{"formula": "tetragonal LaRu2SiAs", "sg": "I4mm, no. 107", "case": "+0.5% biaxial strain in the (001) plane", "xc": "PET-MAD-S 1.6 (machine-learned potential)", "mean atomic volume [Å³/atom]": 18.3}
{"formula": "Y2PtO2", "sg": "I4/mmm", "xc": "AM05", "mean atomic volume [Å³/atom]": 16.8}